Simulation summary

Task: estimate the PBEsol+DMFT result for a Mg dopant on a Si site (MgSi) in C40 CrSi2 (on 1 of 18 sublattice sites).
Answer: maximum PM-phase persistent d-shell moment 0.230 Bohr magnetons and largest instantaneous d-shell magnetic moment 1.872 Bohr magnetons